First-principles data

product complex of the gas-phase silylation WH2Cp2 + Si2Cl6 → WH(SiCl3)Cp2 + SiHCl3, singlet by ωB97X-D3(BJ) => W-H distance (bond that the reaction breaks) 4.00 Å, W-H Mayer bond order (bond that the reaction breaks) 0.00, Si-Si distance (bond that the reaction breaks) 4.58 Å, Si-Si Mayer bond order (bond that the reaction breaks) 0.00, W-Si distance (bond that the reaction forms) 2.47 Å, W-Si Mayer bond order (bond that the reaction forms) 1.00
the gas-phase ligand exchange WCl5 + GeH4 → WHCl4 + GeH3Cl by ωB97X-D3(BJ) => W-H distance (new bond in the first product) 1.68 Å, W-H Mayer bond order (new bond in the first product) 0.93, Hirshfeld charge on the W in the first product 0.49 e, Ge-Cl distance (new bond in the second product) 2.15 Å, Ge-Cl Mayer bond order (new bond in the second product) 1.01, Hirshfeld charge on the Ge in the second product 0.33 e
transition state of the gas-phase protolysis WH(NH2)Cp2 + NH3 → W(NH2)2Cp2 + H2, singlet path by ωB97X-D3(BJ) => W-H distance (breaking bond) 1.87 Å, W-H Mayer bond order (breaking bond) 0.47, H-N distance (breaking bond) 1.39 Å, H-N Mayer bond order (breaking bond) 0.33, W-N distance (forming bond) 2.11 Å, W-N Mayer bond order (forming bond) 0.74